DFT results

formula  symmetry  system  theory  work function [eV]
Sc2SnC MAX phase (11-20)  -  -  r2SCAN  2.92
tetragonal Ir2AlB2 (103)  I4/mmm  -  PBE  5.00
cubic LiCa (210)  Pm-3m  -  r²SCAN+rVV10  2.93
YSc4CO4  I4/m  (110) surface  r2SCAN  2.55
cubic Laves phase LaOs2 (111)  -  -  PBE  2.41
orthorhombic BaAg (210)  Pnma  -  r2SCAN  2.42
tetragonal ReIr2 (001)  I4/mmm  -  PBE  4.98
tetragonal SrPtGe3 (100)  I4mm  -  r²SCAN+rVV10  3.98